{"formula": "MnTa2S6", "sg": "C2/m", "xc": "r²SCAN+rVV10", "K/μ": 1.55, "longitudinal speed of sound [km s⁻¹]": 3.87, "speed of sound (transverse waves) [km s⁻¹]": 2.28, "Debye sound velocity v_D [km s⁻¹]": 2.52, "θ_Debye [K]": 279, "κ_min [W/m-K]": 0.65}
{"formula": "MgHf2Co2", "sg": "P4/mbm", "xc": "r²SCAN", "Hf 5d PDOS at E_F (states/eV/Hf atom)": 0.94, "Co 3d PDOS at E_F (states/eV/Co atom)": 0.75}
{"formula": "Zr3MnGa3Ge2", "sg": "P-62m", "xc": "r²SCAN", "avg. Bader charge (Zr) [e]": 1.38, "avg. Bader charge (Mn) [e]": -0.48, "avg. Bader charge (Ga) [e]": -0.24, "avg. Bader charge (Ge) [e]": -1.47}
{"formula": "Mg2Ag3Au3", "sg": "Immm", "xc": "r²SCAN", "remark": "elastically unstable", "theoretical density [g/cm3]": 11.4}
{"formula": "Ti2Ir3In", "sg": "P4/mmm", "xc": "r²SCAN", "reflectance at 450 nm [%]": 52, "reflectance at 550 nm [%]": 52, "reflectance at 633 nm [%]": 54, "reflectance at 650 nm [%]": 55}
{"formula": "LaMg4Co", "sg": "Pmma", "xc": "r²SCAN", "G-modulus [GPa]": 25.7, "Young's modulus (Y) [GPa]": 64.3, "Poisson's ratio ν": 0.25, "theoretical density [g/cm3]": 3.60, "bulk modulus B [GPa]": 42.4, "universal anisotropy": 1.4}
{"formula": "Sr2ZnGe2O7 melilite", "xc": "r²SCAN shifted to the HSE06 gap", "absorption threshold for vertical transitions at α = 1 μm⁻¹ [eV]": 5.06, "calculated onset–gap separation (E_onset − E_gap) [eV]": 0.02, "absorption threshold for vertical transitions at α = 10 μm⁻¹ [eV]": 5.96, "direct-transition absorption coefficient α(589 nm) [per μm]": 0.00, "theoretical maximum power conversion efficiency of a 0.5 μm thick solar cell from direct absorption [%]": 0.0}
{"formula": "NaMg2V3O10", "sg": "P-1", "xc": "r²SCAN", "m_h* along a [m_0]": 4.3, "hole effective mass m_h* at 12° from [010] [m_0]": 13}
{"formula": "LuSn2", "sg": "Cmcm", "xc": "r²SCAN", "bare Drude plasma energy [eV]": 5.44, "smallest principal value of unscreened ħω_p [eV]": 4.69, "energy of the lowest plasmon mode [eV]": 14.43, "−ε_1/ε_2 at 633 nm": 0.23, "solar-weighted absorptance of an optically thick sample [%]": 35, "luminous transmittance of a 10 nm thick film [%]": 23}
{"formula": "ZnBe2Te3", "sg": "Cc", "xc": "r²SCAN", "incompressibility [GPa]": 56}
{"formula": "BaRuAsF", "sg": "P4/nmm", "xc": "r²SCAN", "number of 5p electrons per barium atom in filled states": 5.9, "barycentre of the filled part of the Ba 5p band referenced to the Fermi energy [eV]": -13.54, "number of 4d electrons per ruthenium atom in filled states": 7.5, "barycentre of the filled part of the Ru 4d band referenced to the Fermi energy [eV]": -2.22, "number of 4s electrons per arsenic atom in filled states": 1.6, "barycentre of the filled part of the As 4s band referenced to the Fermi energy [eV]": -11.45}
{"formula": "CaReO4Cl", "sg": "C2/m", "xc": "r²SCAN", "electron effective mass [m_0]": 5.80}
{"formula": "Ca2AuIn8", "sg": "P4/mmm", "xc": "r²SCAN", "incompressibility [GPa]": 48}
{"formula": "Y3Zn9Ga2", "sg": "Immm", "xc": "r²SCAN", "ε_2^inter(3 eV)": 13, "ε_2^inter(5 eV)": 7.8}
{"formula": "InAlS2", "sg": "C2/m", "xc": "r²SCAN+rVV10 shifted to the HSE06 gap", "calculated onset–gap separation (E_onset − E_gap) [eV]": 0.52, "absorption threshold for vertical transitions at α = 10 μm⁻¹ [eV]": 1.99, "direct-transition absorption coefficient α(589 nm) [per μm]": 11, "theoretical maximum power conversion efficiency of a 0.5 μm thick solar cell from direct absorption [%]": 18.0}
{"formula": "TlCu2Br2Cl", "sg": "Cmcm", "xc": "r²SCAN+rVV10", "V/N [A^3/atom]": 24.9}